Q: What does r2SCAN give for Sc2CuAs [P21/m]?
A: The quadrupole coupling size (As) is 12.4 MHz and the highest NQR line (As) is 6.34 MHz.

Task: estimate the r2SCAN result for tetragonal Zr2TiInO [P4/mmm].
Answer: quadrupole coupling size (Ti) 24.8 MHz, highest NQR line (Ti) 5.31 MHz, field gradient Vzz (In) -3.14 ×10²¹ V/m², field gradient's asymmetry (In) 0.00, quadrupole coupling size (In) 58.6 MHz and highest NQR line (In) 9.76 MHz

Task: estimate the r2SCAN+U result for orthorhombic BaCrF5 [P2_12_12_1].
Answer: quadrupole coupling size (Cr) 9.02 MHz and highest NQR line (Cr) 4.52 MHz

Q: What does r2SCAN give for tetragonal Sr2MgGa4Ge3 [P-4m2]?
A: The quadrupole coupling size (Mg) is 7.00 MHz and the highest NQR line (Mg) is 2.10 MHz.

Task: estimate the r2SCAN+rVV10 result for BaCuBi [P-6m2].
Answer: quadrupole coupling size (Cu) 44.0 MHz, highest NQR line (Cu) 22.0 MHz, field gradient Vzz (Bi) -21.4 ×10²¹ V/m², field gradient's asymmetry (Bi) 0.00, quadrupole coupling size (Bi) 219 MHz and highest NQR line (Bi) 36.4 MHz

Q: What does r2SCAN give for tetragonal La2ScPt4Ge3 [P-4m2]?
A: The quadrupole coupling size (Sc) is 16.1 MHz and the highest NQR line (Sc) is 3.45 MHz.

Q: What does r2SCAN give for tetragonal ScPt5B [P4/mmm]?
A: The quadrupole coupling size (B) is 0.240 MHz and the highest NQR line (B) is 0.120 MHz.

Q: What does r2SCAN give for trigonal MgAu2ZnAl [P3m1]?
A: The quadrupole coupling size (Zn) is 18.7 MHz, the highest NQR line (Zn) is 5.62 MHz, the field gradient Vzz (Al) is -3.00 ×10²¹ V/m², the field gradient's asymmetry (Al) is 0.00, the quadrupole coupling size (Al) is 10.6 MHz and the highest NQR line (Al) is 3.19 MHz.

Task: estimate the r2SCAN result for tetragonal BaSrRh2N2 [P-4m2].
Answer: quadrupole coupling size (N) 2.40 MHz and highest NQR line (N) 1.81 MHz

Q: What does r2SCAN give for rhombohedral VGa12Al6 [R-3]?
A: The quadrupole coupling size (Al) is 11.0 MHz and the highest NQR line (Al) is 3.12 MHz.

Task: estimate the r2SCAN+rVV10 result for triclinic C7H12INO [P-1].
Answer: quadrupole coupling size (N) 3.36 MHz, highest NQR line (N) 2.88 MHz, field gradient Vzz (I) 97.4 ×10²¹ V/m², field gradient's asymmetry (I) 0.03, quadrupole coupling size (I) 1620 MHz and highest NQR line (I) 486 MHz

Q: What does r2SCAN give for CrNi6Cu [P4/mmm]?
A: The quadrupole coupling size (Cu) is 5.14 MHz and the highest NQR line (Cu) is 2.57 MHz.